Computed values

crystal & space group & system & theory & remark & result \\
\hline
Li$_{2}$ZnGeTe$_{4}$ & I$\bar{4}$, tetragonal & - & HISS+SOC & - & volume 29.6 Å3/atom \\
ZrAu$_{3}$ & I4/mmm, tetragonal & - & HSE & - & ΔE$_{f}$ -0.47 eV per atom \\
BaAs$_{3}$ & C2/m, monoclinic & (001)-plane biaxial strain: +1.6% & r²SCAN & - & min. optical phonon freq. at Γ (imag. as negative) 47.01 cm⁻¹ \\
Sr5Mg & R32 & - & MACE-MPA-0 (machine-learned potential) & - & volume 48.8 Å3/atom \\
Mo$_{6}$PtAl & Pm$\bar{3}$, cubic & - & GGA-PBEsol & - & ν (Hill average) 0.292; polycrystalline longitudinal sound velocity 6.325 km s⁻¹; transverse elastic wave velocity in the polycrystal 3.429 km s⁻¹; elastic-constant Debye temperature T$_{D}$ 460.8 K \\
Ta$_{2}$Al & P6$_{3}$/mmc, hexagonal & - & HSE & - & volume 17.0 Å3/atom \\
ordered Mg$_{0.25}$Zn$_{0.75}$Se & P3m1, trigonal & - & GGA-PBEsol & without LO-TO splitting & highest optical phonon frequency at Γ 316 cm⁻¹ \\
TiSi$_{4}$C$_{5}$ & Imm2, orthorhombic & - & GGA-PBEsol & - & min. optical phonon freq. at Γ (imag. as negative) 171.5 cm⁻¹ \\
Mg$_{2}$Ru$_{2}$O$_{8}$ClF & Cm, monoclinic & - & r²SCAN & doubtful: the cell and its end members may not have kept one structure & formation energy referenced to the C2/m phases of MgRuO$_{4}$F and MgRuO$_{4}$Cl 3.951 meV/atom \\
SrLaAuS$_{3}$ & Cmcm, orthorhombic & - & HSE & - & crystal density 5.825 g cm⁻³; average nearest-neighbor distance ⟨d$_{NN}$⟩ 2.658 Å; lattice parameter a 4.119 Å; unit cell dimension b 13.34 Å; c-axis lattice parameter 10.78 Å; ⟨d⟩ from the La site to its 6 NNs 2.920 Å \\
ordered Ba$_{0.75}$Sr$_{0.25}$ClBr & I4mm, tetragonal & - & WC & - & calculated bandgap 4.39 eV \\
SnSi$_{2}$ & I$\bar{4}$m2, tetragonal & - & HSE & - & calculated bandgap 0.83 eV \\